| crystal | space group | functional | result |
|---|---|---|---|
| Sc2Te3 | P-1, no. 2 | r2SCAN shifted to the HSE06 gap with spin–orbit coupling | long-wavelength limit of the optical refractive index n∞ 3.32; ion-clamped dielectric constant 11.0; refractive index at 589 nm 4.15; long-wavelength Δn 0.051; birefringence at 589 nm 0.504; photon energy at which the direct absorption coefficient reaches 1 μm⁻¹ 1.01 eV |
| Ta2Fe3Ir | P6_3/mmc, no. 194 | DFT-r2SCAN | V/N 14.1 Å³ per atom |